La3YFe4O12 (Im-3m) (on the lattice of La3YAl4O12) was studied in LDA, where its magnetization M equals 0.49 Bohr magnetons per atom.
hexagonal MnSb was studied in PBE, where its magnetization M equals 1.60 Bohr magnetons per atom. As measured, MnSb (P63/mmc) has a saturation moment per atom of 1.75 μB.
Within LDA, CoAl2 (P-3m1) is found to have a magnetization M of 0.13 Bohr magnetons per atom.
MnCo₂Pd₅ (Pm) was studied in PBEsol, where its magnetization M equals 1.13 Bohr magnetons per atom.
Within PBE, CoCrSi2 (P21) (+2.25% shear strain between [001] and [010]) is found to have a magnetization M of 0.15 Bohr magnetons per atom.
Within PBE, AlTa₂IrCo₈ (Cm) is found to have a magnetization M of 0.55 Bohr magnetons per atom.
CaFeGeO4 (Pnma) was studied in r2SCAN, where its magnetization M equals 0.00 Bohr magnetons per atom.
Within revTPSS, InFeO₃ (R-3) is found to have a magnetization M of 0.00 Bohr magnetons per atom.